Task: estimate the rev-vdW-DF2 result for the reaction H2O2* → 2 OH* on Pt(111) (remark: this method missed its lab check).
Answer: activation barrier from the adsorbed reactant 0.14 eV and energy of the transition state relative to the gas-phase reactant -0.36 eV

Q: What does RPBE//r2SCAN+rVV10 give for the reaction Si-H* + Al(iBu)3 → Si-Al(iBu)2* + isobutane (ligand exchange on a hydrogen-ended surface) on Si(100)-(2×1), with one H on each dimer atom (1.18 nm² cell) (remark: not checked against measurements)?
A: The adsorption energy before reaction (negative if bound) is 0.62 eV, the reaction energy (from the separated reactants to the separated products) is -0.46 eV, the reaction energy (from the separated reactants to the adsorbed products, before desorption) is 0.01 eV and the desorption energy of the gaseous product is -0.47 eV.

Q: What does r2SCAN on HSE06 geometries give for the Zn_Sn–Nb_Sn complex in cassiterite (SnO2) (charge 0, spin 1/2, about Cs symmetry, nucleus: Nb with 6 O at 1.84 to 2.10 Å, part of the defect, 4.91 Å from the atom with the most spin) (remark: not checked against measurements)?
A: The quadrupole coupling eQVzz/h of ⁹³Nb is -31.5 MHz.

Q: What does ωB97M-V/SMD//B3LYP-D4 give for aqueous Nb–N bond cleavage by H2O2 (O–O bond intact) in the NbO(OH)2-NHNbO(OH)2 cluster model of an oxidized niobium nitride surface (3 further explicit waters, etchant at 1 mol/L, a path on which the metal first binds the new group) (remark: this method missed its lab check; includes the metal's uptake of water; the metal may hold too few waters; forms with a further bridge, which can be much lower, were left out)?
A: The electronic energy of the reactant complex relative to the separated reactants is -147.4 kJ/mol, the electronic energy of the first intermediate relative to the separated reactants (with the bond whole and a new group other than water on the metal) is -155.5 kJ/mol, the electronic energy of the second transition state relative to the separated reactants (H transfer) is -142.4 kJ/mol, the electronic energy of the second intermediate relative to the separated reactants (with the bond whole and a new group other than water on the metal) is -159.2 kJ/mol and the electronic energy of the third transition state relative to the separated reactants (Nb-N breaks and H transfer) is -134.3 kJ/mol.

Q: What does r2SCAN ΔSCF on r2SCAN+rVV10 geometries give for a surface Hf atom (bonded to 4 O and 2 F, and to N of the adsorbate; 1.0 Å below the adsorbate-free surface's top heavy atom) beside intact adsorbed aniline on fluorinated monoclinic HfO2(001), with 7.6 bridging F per nm² (coverage 0.95 per nm²) (remark: its lab check passed, but had no case like this; one of several forms of this termination; the surface is metastable, as it has a lower form; its calibration, in a metal, may not carry over; less sure for a transition metal in a compound)?
A: The core-level Hf 4f7/2 binding energy (from the vacuum level of the adsorbate-free surface, calibrated to one measured line) is 22.52 eV.

Q: What does ωB97M-V//r2SCAN+rVV10 give for the reaction AlBr2* + F* + HBr(g) → AlBr3* + HF(g) at a top Al atom (originally bonded to 3 F and 3 O) on fluorinated α-Al2O3(0001), with 10.2 F per nm² (in a rebuilt form of the surface, 1.37 nm² cell) (remark: not checked against measurements; a state may be metastable; the surface has many rebuilt forms, and lower ones may exist)?
A: The reaction energy of the ligand's uptake is 0.63 eV.

Task: estimate the LAK on r2SCAN geometries result for an O atom (bonded to 3 In and 1 Zn; 3.74 Å from the defect) at an O vacancy (charge 0; the missing O was bonded to 1 In and 3 Zn; nearest metals Zn at 1.5 Å, In at 1.9 Å, Zn at 2.3 Å, Zn at 2.5 Å and Zn at 3.7 Å) in amorphous In-Ga-Zn oxide (In:Ga:Zn = 2:1:2) (remark: such values missed their lab check; a learned potential made the glass).
Answer: quadrupole coupling C_Q of ¹⁷O -2.57 MHz

Q: What does GGA-PBEsol give for ZnTe in F-43m (in shear on (111) along [1-10], other stresses relaxed)?
A: The true shear stress (at 42% shear strain) is 3.43 GPa.

Q: What does GGA-PBEsol give for an isolated Ni atom adsorbed at the B-type ledge of Ir(111) (triangular microfacet geometry)?
A: The energy at the step's foot relative to the terrace is -0.780 eV.

Q: What does r²SCAN give for an O atom (bonded to 2 Ga and 1 Zn; 2.82 Å from the defect) at interstitial H (charge -1; as a hydroxyl; nearest metals Ga at 2.2 Å, Zn at 2.4 Å, Zn at 2.5 Å, Ga at 2.5 Å and Zn at 2.6 Å) in amorphous multicomponent oxide with In, Ga and Zn cations in a mole ratio of 1:2:1 (remark: such values missed their lab check; a learned potential made the glass; metals trap two of the electrons, and in HSE06 such forms are almost never as stable as charge +1; includes a lasting rearrangement of the glass)?
A: The quadrupole coupling C_Q of ¹⁷O is 5.44 MHz and the field-gradient asymmetry η is 0.54.

Task: estimate the r2SCAN+rVV10//rev-vdW-DF2 result for Si3H8(ads) on Mo3Si(110) with Si termination and a precoverage of 8.9 Si/nm² (1.35 nm² cell) (remark: the same calculation in rev-vdW-DF2 missed its lab check on clean surfaces).
Answer: adsorption energy (negative if bound) -0.54 eV

Task: estimate the optB88-vdW//rev-vdW-DF2 result for the reaction MoH2Cp2* → MoH2(cyclo[CCHCHCHCH])(Cp)* + H* on Mo(110) (remark: the same calculation in rev-vdW-DF2 missed its lab check; an adsorbate's ring lies on the surface, and has nearly left its metal; it probably has a faster way to split).
Answer: activation barrier from the adsorbed reactant 1.02 eV

Q: What does BEEF-vdW on rev-vdW-DF2 geometries give for an ordered monolayer of the thiol C4H10S (R-SH → RS* + ½ H2, R = butyl) on clean Re(0001) single-crystal surface (4.36 molecules per nm², 2 per cell) (remark: not checked against measurements)?
A: The reaction energy per molecule (from the uncoated surface and the gas, negative if favourable) is -1.85 eV and the work function of the uncoated surface is 5.23 eV.

Q: What does harmonic transition-state theory on RPBE//rev-vdW-DF2 give for hydrogen loss from adsorbed SiH2OCH(CH3)2 (SiH2OCH(CH3)2* → SiHOCH(CH3)2* + H*) on the Si/Ti-terminated C54-TiSi2(131) slab with bulk axes a < b < c?
A: The log10 of the forward rate constant in s⁻¹ (200 °C) is 6.2, the log10 of the forward rate constant in s⁻¹ (300 °C) is 7.5, the log10 of the forward rate constant in s⁻¹ (400 °C) is 8.4 and the log10 of the backward rate constant in s⁻¹ (300 °C, per site at unit coverages) is 7.8.

Task: estimate the rev-vdW-DF2 result for the reaction Ni(CO)4* → Ni(CO)3* + CO* on Ni-terminated δ-Ni2Si(100) (axes b < a < c) precovered with 22.9 Ni per nm² (1.05 nm² cell) (remark: this method missed its lab check on clean surfaces' barriers; it may split as it lands).
Answer: activation barrier from the adsorbed reactant 0.00 eV

Task: estimate the HISS result for the P_Ge–Bi_Ge complex in Ge (net spin 0 μB at charge +2 and 1 μB at charge +1) (remark: one charge is never the lowest (negative U); the pair isn't bound at some charges).
Answer: mass-weighted displacement ΔQ between the charge states (+2/+1) 2.87 amu^½ Å and largest displacement of an atom between the charge states (+2/+1) 0.26 Å

Q: What does HSE06 on r2SCAN geometries give for heavily mercury-doped GaN (P63mc, 2.78% of the gallium replaced, 1.2×10²¹ dopant atoms/cm³) (periodic array of neutral dopants, at the undoped r2SCAN lattice, no spin-orbit coupling) (remark: not checked against measurements; the valence band edge is ill-defined)?
A: The calculated mean energy of the lowest minority-spin impurity band in the gap (above the valence band edge) is 0.20 eV, the calculated bottom of the lowest minority-spin impurity band in the gap (above the valence band edge) is 0.01 eV, the calculated top of the lowest minority-spin impurity band in the gap (above the valence band edge) is 0.80 eV, the filling of the lowest minority-spin impurity band in the gap is 75 %, the share on Hg of the lowest minority-spin impurity band in the gap is 15 % and the share on Hg's neighbors of the lowest minority-spin impurity band in the gap is 42 %.

Q: What does r2SCAN on r2SCAN+rVV10 geometries give for an N atom (bonded to 2 C and Si, and to W of the surface) of intact adsorbed trimethyl(pyrrolidino)silane on bare W(110) (coverage 0.88 per nm²)?
A: The Bader charge of N (ground state) is -1.42 e, the Bader charge of N (with the core hole, counting its charge) is -1.28 e and the adsorbate's gain of Bader electrons with the core hole (which overstates the charge transfer) is 0.42.

Task: estimate the LDA on PBEsol geometries result for random substitution of cobalt by platinum in cubic CoSi2 in Fm-3m (2.9 per 100 lattice sites, or 9% of the Co sites).
Answer: density of states at the Fermi level 0.30 states/(eV atom)

Task: estimate the ωB97M-V/SMD//B3LYP-D4 with no outer waters and a literature proton hydration energy result for the reaction [Ru(C3H2O4)(H2O)4] + H2O ⇌ [Ru(C3H2O4)(OH)(H2O)4]⁻ + H⁺ in aqueous solution (ligand, in any protonation state: malonate) (remark: this method missed its lab check; the method's mean absolute error on like measurements is 4.1 log units).
Answer: pKa at 25 °C 15.6 and standard Gibbs energy of reaction at 25 °C 88.9 kJ/mol

Q: What does GGA-PBEsol give for random substitution of copper by titanium in cubic Cu in Fm-3m (2.9 per 100 lattice sites)?
A: The typical distance from Ti to the nearest Ti is 3.96 Å, the typical distance from Ti to the nearest Cu is 2.54 Å and the typical distance from Cu to the nearest Cu is 2.50 Å.

Q: What does RPBE on r2SCAN geometries give for K impurity in orthorhombic RhSi in Pnma (rich limits set by the pure elements or spontaneous vacancies, ignoring other compounds) (remark: the same calculation in r2SCAN missed its lab check; this route is in doubt)?
A: The equilibrium activation energy of diffusion by Si vacancies, from its most stable site (Rh-rich) is 1.70 eV and the equilibrium activation energy of diffusion by Si vacancies, from its most stable site (Si-rich) is 4.50 eV.

Task: estimate the r2SCAN on HSE06 geometries result for Pt_Ti in rutile TiO2 in P4_2/mnm (charge -1, spin 1/2, about D2h symmetry, nucleus: Ti with 6 O at 1.91 to 2.01 Å, 2.95 Å from the atom with the most spin, mean of 2 alike) (remark: hardly checked against measurements for such a metal; the orbital term is left out, and may be large; in a test radical the isotropic part was over 25% off the all-electron value).
Answer: axial ⁴⁷Ti hyperfine coupling b (A∥ = a + 2b) -0.47 MHz

Task: estimate the r2SCAN on HSE06 geometries result for the F_i–F_O complex in monoclinic ZrO2 (charge +1, spin 1/2, on the O site with 3 Zr at a mean 2.09 Å, about C1 symmetry, nucleus: Zr with 7 O at 2.05 to 2.27 Å, 3.53 Å from the atom with the most spin) (remark: the isotropic part lacks core polarization; in a test radical the isotropic part was over 25% off the all-electron value).
Answer: axial ⁹¹Zr hyperfine coupling b (A∥ = a + 2b) -0.10 MHz

Task: estimate the r²SCAN result for B interstitial at the coincidence-site-lattice interface between Al3Sc(111) and N-terminated TaN(0001) with the WC structure (one solute atom per 0.87 nm², matched at 1:4 surface cells, rotated by 0°, TaN strained by -1.6% and -1.6%) (remark: not checked against measurements; an idealized interface, with no sites tried inside the TaN).
Answer: segregation energy from an interstitial site in bulk Al3Sc (negative if bound) (most stable site) -0.02 eV

Task: estimate the r2SCAN+rVV10 result for the removal of one surface atom as SiBr4(g) on reconstruction of the clean β-phase Si3N4 (0001) face, with 2.7 N removed per nm² and 3 Br put in place of each (1.50 nm² cell) (remark: not checked against measurements; a rebuilt layer, which a real surface needn't reach; an upper bound).
Answer: removal energy (at the easiest site found, with any ligands taken from the surface) 2.59 eV

Q: What does r2SCAN + T-matrix give for Y_Ga in GaN (neutral) (remark: not checked against measurements)?
A: The lowest resonant phonon-scattering frequency (sharp or broad, from the scattering phase shifts) is 3.2 THz.

Q: What does HSE give for Br_O in B-Ta2O5 (on the 4e site with 2 Ta neighbours at a mean 1.91 Å, with the pure elements as reservoirs) (remark: an unsure finite-size correction; not checked against measurements)?
A: The formation energy with Fermi level at valence band top (charge +7) is -5.87 eV.

Task: estimate the r2SCAN ΔSCF on r2SCAN+rVV10 geometries result for an F atom (bonded to Ta; F-Ta 1.88 Å) of intact adsorbed TaF5 on bare RuAl(110) (coverage 1.00 per nm²) (remark: not checked against measurements; a charge-transfer final state, so the main line may lie higher).
Answer: core-level F 1s binding-energy shift (relative to F bonded to Ta in gaseous TaF5, a mean over 5 such atoms, after adding the adsorbate-free surface's work function) -4.34 eV and final-state (screening) part of the F 1s shift (relative to F bonded to Ta in gaseous TaF5, a mean over 5 such atoms, after adding the adsorbate-free surface's work function) -2.54 eV

Task: estimate the r2SCAN+rVV10 result for the SnS-type monolayer SnSiS2 with Si and S in the upper half and Sn and S in the lower half (in a form with the cell's two metals shifted opposite ways, on the polar form's lattice) (remark: not checked against measurements; the gap closes away from the polar form, so it's sensitive to the k-mesh).
Answer: energy relative to the polar form 248.85 meV per 4-atom cell

Task: estimate the DFT-LDA result for monolayer CuBiP2S6 in the CuInP2S6 structure (relaxed from a polar start, dipole pointing up) (remark: not checked against measurements; another form is lower than the polar one).
Answer: valence band maximum relative to the vacuum above -6.018 eV and conduction band minimum relative to the vacuum above -4.006 eV

Q: What does binary-encounter-Bethe (BEB) theory on G0W0 levels//ωB97X-D3(BJ) give for gaseous CoH2Cl (name: chlorodihydridocobalt) (remark: not checked against measurements; a ground state's spin is unsure; a species has a lower, rearranged form)?
A: The peak total electron-impact ionization cross section is 7.82 Å² and the electron energy at the peak of the ionization cross section is 94 eV.